Task: estimate the LDA+SOC result for an isolated sheet of SnHfS2Te2 (P2/m) (layer number N = 1) (remark: doubtful).
Answer: electron work function 5.61 eV

Task: estimate the r²SCAN+D3(BJ)-ATM result for an isolated sheet of SnWNbS6 (Cm) (layer number N = 1).
Answer: electron work function 5.87 eV

Q: What does HSE03 give for a (100)-oriented CuPt2Y surface (I4/mmm) (thickness t = 4.1 Å)?
A: The electron work function is 3.70 eV.

Task: estimate the DFT-LDA result for the (100) surface of FeCoPt2 (I4/mmm) (9.4 Å film).
Answer: electron work function 5.36 eV

Q: What does HSE give for a (100)-oriented RhFe5 surface (C2/m) (thickness t = 4.3 Å) (remark: doubtful)?
A: The electron work function is 3.30 eV.

Task: estimate the HSEsol result for a (110)-oriented In5NiRh4 surface (P4/mmm) (thickness t = 8.8 Å).
Answer: electron work function 4.58 eV

Task: estimate the DFT-LDA result for a (010)-oriented In4PdIrBa2 surface (Amm2) (thickness t = 6.8 Å).
Answer: electron work function 2.85 eV

Q: What does optB88-vdW give for a (100)-oriented CuTi2H2 surface (I4/mmm) (thickness t = 7.8 Å)?
A: The electron work function is 4.01 eV.